1. α-Al₂O₃, C-on-Al substitution paired with a C-on-Al substitution, charge -2, Ci symmetry, local vibrational mode: the 2nd highest of 5, shared by the defect's C and C: RPBE at r2SCAN's lattice (remark: its lab check passed, but had no case like this) harmonic vibrational wavenumber 1462 cm⁻¹
2. HCOOH adsorbed on the MeCp-precovered Ir(111) surface (1.9 MeCp/nm²), slab cell with a surface area of 1.61 nm²: r2SCAN+rVV10//rev-vdW-DF2 (remark: the same calculation in rev-vdW-DF2 missed its lab check on clean surfaces; the clean surface's cell may differ in width) adsorption energy penalty vs. the clean surface (positive = weaker binding) 0.14 eV
3. tetragonal (P42/nmc) Hf0.5Zr0.5O2 with Ho on 12.5% of the cation sites and compensating vacancies on 3.12% of the O sites, stress-free, one quasi-random Hf14Zr14Ho4O62 cell: r2SCAN+rVV10 (remark: not checked against measurements) ε∞ (mean) 4.81
4. bare tetragonal SrTiO3(001), SrO-ended, ordered monolayer of the thiol C8H18S (R-SH → RS* + H*, R = octyl, H* on a surface anion), 4.95 × 10¹⁴ molecules/cm², 3 per cell: optB88-vdW on rev-vdW-DF2 geometries (remark: not checked against measurements; protons moved, so the layer isn't quite the equation's product) SAM formation energy per molecule vs the unfunctionalized surface and gas-phase precursor (negative if exothermic) -2.05 eV
5. reaction cyclo[CH(SiH₃)CHCHCHCH]* → (Cp)* + SiH₃* on Si-terminated Mo₅Si₃(110): RPBE//rev-vdW-DF2 (remark: it probably has a faster way to split) transition-state energy relative to the adsorbed reactant 1.13 eV, transition-state energy referenced to the vapor-phase reactant 0.74 eV
6. amorphous phase of In-Ga-Zn-O with 3:2:1 cation stoichiometry, O atom (bonded to 2 In and 2 Ga; 2.58 Å from the defect) at an O vacancy holding one H (charge +1; as H on metal; the missing O was bonded to 1 In, 2 Ga and 1 Zn; nearest metals Ga at 1.8 Å, In at 2.0 Å, Ga at 2.6 Å, Zn at 3.1 Å and Ga at 3.2 Å): r²SCAN (remark: not checked against measurements; a learned potential made the glass; without the cell's charged background, about 0.2 eV higher per unit of positive charge; with the core hole its sign may differ) initial-state oxygen 1s core-electron binding energy minus its mean value in the film without defects 0.41 eV, O 1s BE shift (initial state only, same atom, defective minus pristine) -0.03 eV
7. interstitial Mn inside the layer in free-standing monolayer 2H-MoTe2: dielectric-dependent range-separated hybrid r2SCAN (remark: such values missed their lab check) (+/0) charge transition level above the VBM 0.61 eV, (+/0) charge transition level below the CBM 1.29 eV, absolute (+1/0) transition level (vacuum level = 0) -4.79 eV, (0/-) charge transition level above the VBM 1.66 eV, (0/-) charge transition level below the CBM 0.24 eV, absolute (0/-1) transition level (vacuum level = 0) -3.74 eV
8. O interstitial in amorphous Ga-Zn-O (Ga:Zn = 1:5), at a site where it relaxes in charge state 0 to a peroxide ion, with O–Zn bonds of 1.93 and 2.08 Å on one O and 1.94 and 1.98 Å on the other: HISS (remark: a learned potential made the glass; not checked against measurements, and a related check on crystals missed; a single hole may be bound too weakly; one site in one model; includes a lasting rearrangement of the glass; a lower form of another sort isn't counted) (-/2-) charge transition level above the VBM 0.81 eV